Calculated properties

tetragonal AgBa4GeHgSb in P4/mmm, #123, (112) surface by DFT (r2SCAN) → surface energy 0.49 J/m2
monoclinic Ag7Pd6RhZn6 in Cm, #8, (401) surface by DFT (r2SCAN) → surface energy 1.09 J/m2
monoclinic Cd5Mg2Sb2Te4 in C2/c, #15, (106) surface by r²SCAN+rVV10 → surface energy 0.42 J/m2
monoclinic Ag4GdIr3O32S8 in C2/m, #12, (100) surface by DFT (r2SCAN) (remark: perhaps lowered by a distortion) → surface energy 0.60 J/m2
monoclinic N10Na2Zr7 in C2/m, #12, (100) surface by DFT (r2SCAN) → surface energy 1.06 J/m2
orthorhombic O4Sc2Y in Cmcm, #63, (130) surface by DFT (r2SCAN) → surface energy 1.18 J/m2
CdZn4O5 in Pna21, (100) surface by DFT (r2SCAN) → surface energy 1.01 J/m2
YPd4Cu6Au2 in Immm, (010) surface by DFT (r2SCAN) → surface energy 1.45 J/m2
trigonal Ga2Se4Ti in P3m1, #156, (0001) surface by DFT (r2SCAN) → surface energy 0.03 J/m2
tetragonal MgO9Zr4 in I-4, #82, (211) surface by DFT (r2SCAN) → surface energy 1.52 J/m2
monoclinic Dy8O27Si8 in P2/m, #10, (210) surface by DFT (r2SCAN) (remark: perhaps lowered by a distortion) → surface energy 1.30 J/m2
cubic GaGeNi in F-43m, #216, (111) surface, no spin by DFT (r2SCAN) → surface energy 1.10 J/m2
rhombohedral BaS2Y in R-3m, #166, (10-14) surface by DFT (r2SCAN) → surface energy 0.54 J/m2
rhombohedral BCPSi in R3m, #160, (01-18) surface by r²SCAN+rVV10 (remark: may be polar) → surface energy 2.42 J/m2
orthorhombic hafnium dioxide (HfO2) in Pbca, #61, (310) surface by DFT (r2SCAN) → surface energy 1.42 J/m2
cubic BiO3Rb3 in P2_13, #198, (111) surface by DFT (r2SCAN) (remark: may be polar) → surface energy 0.37 J/m2
cubic Al4NdO24Sr7Ta4 in P-43m, #215, (210) surface by DFT (r2SCAN) → surface energy 1.54 J/m2
MgIn2SiP4 in I-42m, (110) surface by r²SCAN+rVV10 → surface energy 0.95 J/m2
Y2Co2BeSi in C2/m, (011) surface by DFT (r2SCAN) → surface energy 1.39 J/m2
tetragonal C2KO6Sc in I-42d, #122, (101) surface by DFT (r2SCAN) → surface energy 0.36 J/m2
trigonal AsInO6Si in P312, #149, (2-1-12) surface by DFT (r2SCAN) → surface energy 1.41 J/m2
ilmenite-type calcium metastannate, (0001) surface by DFT (r2SCAN) → surface energy 0.93 J/m2
hexagonal C2ScW in P6_3/mmc, #194, (20-23) surface by DFT (r2SCAN) → surface energy 2.37 J/m2
orthorhombic Ho3Pt in Pnma, #62, (031) surface by DFT (r2SCAN) → surface energy 1.11 J/m2